## YSc2AlInN5 (C2/m, #12)
GGA-PBEsol results
energy of mixing from YSc2In2N5 and YSc2Al2N5 in the C2/m structure: 12.47 meV/atom